Crystal; System; Functional; Remark; Result
gas-phase dissociative ionization e⁻ + EtC≡CEt → CH3CH2CCCH2 + CH3⁺ + 2 e⁻; parent molecule: 3-hexyne; B2GP-PLYP-D3(BJ)//ωB97X-D3(BJ); this method's mean absolute error is over its lab check's limit; thermochemical reaction threshold ΔE(0 K) 12.98 eV
peroxide defect formed by hole self-trapping (charge state +2) in amorphous In-Ga-Zn-O (In:Ga:Zn = 10:1:1); on atoms within a few Å of an O site at the top of the valence band, originally bonded to Ga at 1.89 Å, In at 2.10 Å, In at 2.25 Å, In at 2.38 Å, Fermi level at the conduction band minimum, against the perfect film; DFT-HSE06; "a learned potential made the glass; not checked against measurements, and a related check on crystals missed; one site in one model; includes a lasting rearrangement of the glass"; formation energy of the defect in the +2 charge state 2.37 eV